Computed values

TiTa$_{2}$NiAl$_{8}$ (Fmmm, orthorhombic) by PBEsol -> volume 15.2 Å³ per atom